DFT results

Li8Hf16N21 (C2/m)
functional: DFT-r2SCAN
shear modulus: 155 GPa
Young's modulus: 371 GPa